CaCu5-type Cu₅Y (P6/mmm) (-1.5% biaxial strain in the (0001) plane, other dimensions held) was studied in DFT (r2SCAN), where its mean distance to the nearest neighbour equals 2.530 Å, its shortest distance from Y to its first shell of neighbours equals 2.848 Å and its longest distance from Y to its first shell of neighbours equals 3.185 Å.
A two-dimensional structure of In₂TeSe (-2% biaxial strain in its plane) was studied in DFT (PBE), where its mean distance to the nearest neighbour equals 2.762 Å, its height between the outermost atoms equals 5.565 Å, its shortest distance from Te to its first shell of neighbours equals 2.831 Å and its longest distance from Te to its first shell of neighbours equals 2.831 Å.
Within DFT (PBEsol), rhombohedral lithium tantalum oxide Li₇TaO₆ (R3) (on the lattice of Li7BiO6) is found to have a mean distance to the nearest neighbour of 1.959 Å and a mean distance from the Ta site to its 6 nearest neighbours of 2.025 Å.
tetragonal Ti₃NbCo₈ intermetallic (P-4m2) (+2% uniaxial strain along [110], other dimensions held) was studied in DFT (PBEsol), where its mean distance to the nearest neighbour equals 2.448 Å, its shortest distance from Ti to its first shell of neighbours equals 2.696 Å and its longest distance from Ti to its first shell of neighbours equals 2.881 Å.